regular Zn–O bond near the interface between amorphous InGaZn4O7 and amorphous Al2O3 on top of it, 0.1 Å into the amorphous InGaZn4O7 from interface 2, total charge 0, reaction: Zn-O + H2O → Zn-OH + H-O | r2SCAN+rVV10 + transition-state theory with a kT/h prefactor (remark: one path at one site in one model; the bonds that change differ from those named; an end point may not be fully relaxed; more than one step, with one saddle converged; the path dips below its end; not checked against measurements) | log10 of the backward rate constant in s⁻¹, including ZPE correction, at 125 °C: 2.6 | log10 of the backward rate constant in s⁻¹, including ZPE correction, at 400 °C: 7.0
C substituting for Si at the (101) twin boundary in MnP-type NiSi, 0.99 solute atoms per nm² | LAK + Landauer transport (remark: the same calculation in r2SCAN missed its lab check on pure metals' clean boundaries; a lower structure may exist; may not be converged) | ΔRA relative to the clean boundary: 0.58 fΩ m² | specific resistance: 2.33 fΩ m² | 1 − T̄ (T̄ = mean electron transmission probability): 59.0 % | Landauer conductance per unit area: 0.2532 ×10¹⁵ S/m²
gaseous SeMeCl, name: chloro(methyl)selenium | ωB97M-V//ωB97X-D3(BJ) | contribution of selenium 4p atomic orbitals to the molecular orbital that loses an electron on vertical ionization: 80 % | contribution of chlorine 3p atomic orbitals to the molecular orbital that loses an electron on vertical ionization: 16 % | r_rms of the orbital vacated on vertical ionisation: 1.6 Å
SiO2 glass, one He atom, passing through a ring of 9 Si and 9 O at one periodic cell's bottleneck, centred 2.24 Å from the nearest atom of the undisturbed structure, closest contact 2.34 Å between He of the gas and O of the glass | r2SCAN+rVV10 (remark: a learned potential made the glass) | length of the activated jump: 5.2 Å | largest net host-atom displacement for the hop across the barrier: 0.0 Å | migration energy E_m for that individual jump from its shallower side, computed with coarser settings: 0.22 eV | single-hop migration barrier from the deeper site (coarser settings): 0.23 eV
splitting of CHCHCCCH* into CHCHC* + CHC* on the mixed cobalt/silicon-terminated CoSi(100) surface | rev-vdW-DF2 | C···C distance in the TS, breaking bond: 2.17 Å | absolute value of the transition-state imaginary frequency, frozen slab: 292 cm⁻¹ | net Bader charge of the adsorbate at the transition state: -2.60 e | ΔZPE‡ (forward): -0.07 eV
amorphous In-Ga-Zn oxide (In:Ga:Zn = 1:2:1), O atom (bonded to 1 In, 2 Ga and 1 Zn; 2.72 Å from the defect) at interstitial H (charge -1; as a hydroxyl; nearest metals In at 2.5 Å, In at 2.6 Å, In at 2.6 Å, Ga at 2.9 Å and In at 3.0 Å) | LAK on r2SCAN geometries (remark: such values missed their lab check; a learned potential made the glass; it may ionize in a larger cell; metals trap two of the electrons, and in HSE06 such forms are almost never as stable as charge +1; includes a lasting rearrangement of the glass) | ¹⁷O quadrupolar coupling constant C_Q: 3.08 MHz
regular Si-O bond near the interface of SiO2 on the polar faces of GaN, 1.3 Å into the amorphous SiO2 from interface 1, the Ga face, (0001), of GaN against SiO2, total charge 0, reaction: among the atoms of Si-O + H2, a step that breaks Ga-O and H-H and forms Ga-H and O-H | HISS (remark: one path at one site in one model; not checked against measurements) | reaction energy, ΔE: 0.07 eV
gas-phase dissociative electron attachment e⁻ + C3H6 → allyl⁻ + H, parent molecule: propene, allyl: allyl radical | PBE0-D3(BJ)//ωB97X-D3(BJ) (remark: not checked against measurements) | reaction threshold energy from thermochemistry at 0 K: 3.13 eV